Calculated properties

Task: estimate the r2SCAN+D3(BJ) result for a two-dimensional structure of Nb<sub>2</sub>WS<sub>6</sub> (C2/m) (1 layer).
Answer: computed band gap 0.0 eV